DFT results

r2SCAN gives trigonal Ba2Ce4Ru11 (space group P-3m1) (remark: the magnetic order is undecided) a net spin moment of 0.0 Bohr magnetons per atom.
r2SCAN predicts that cubic Rb2AlBO4 (space group F-43m) has a net spin moment of 0.0 Bohr magnetons per atom.
r²SCAN+U predicts that CaMn3Si2O8 (space group Pmn21) has a net spin moment of 0.0 Bohr magnetons per atom.
r²SCAN+U predicts that cubic CuTcO4 (space group Fd-3m) has a net spin moment of 0.0 Bohr magnetons per atom.
r²SCAN+rVV10 predicts that rhombohedral Sr3Zn2As2S2 (space group R-3m) has a net spin moment of 0.0 Bohr magnetons per atom.
HSE06 predicts that cubic tin(II) tungstate (space group P2_13) has a net spin moment of 0.0 Bohr magnetons per atom.
r2SCAN gives hexagonal diboron trioxide (space group P6_3/m) a net spin moment of 0.0 Bohr magnetons per atom.
r²SCAN+rVV10 predicts that Ge2ON2 (space group Cmc21) has a net spin moment of 0.0 Bohr magnetons per atom.
r2SCAN gives monoclinic Ba4Bi2RhIrO10 (space group C2) a net spin moment of 0.0 Bohr magnetons per atom.
r²SCANh predicts that rhombohedral Ga16Al15Ge2As31 (space group R3m) has a net spin moment of 0.0 Bohr magnetons per atom.
r2SCAN gives monoclinic BiAuO2 (space group P2_1/m) a net spin moment of 0.0 Bohr magnetons per atom.
HSE06 gives Tm2V2O7 (space group Fd-3m) (remark: 4f moments left out) a net spin moment of 0.2 Bohr magnetons per atom.
r2SCAN predicts that Ra7H12Cl2 (space group P-6) has a net spin moment of 0.0 Bohr magnetons per atom.
r²SCAN+rVV10 gives rhombohedral RaTiO3 (space group R3m) a net spin moment of 0.0 Bohr magnetons per atom.
r²SCAN+rVV10 predicts that trigonal Ge2NbF9 (space group P-3c1) has a net spin moment of 0.0 Bohr magnetons per atom.
r²SCAN+rVV10 predicts that triclinic Na4W5S20 (space group P1) has a net spin moment of 0.0 Bohr magnetons per atom.